Computed values

We ran r²SCAN on BiGa2La5 in I4/mcm, tetragonal and found that its ⟨q_Bader⟩(La) is 1.05 e, its ⟨q_Bader⟩(Ga) is -1.75 e and its ⟨q_Bader⟩(Bi) is -1.76 e.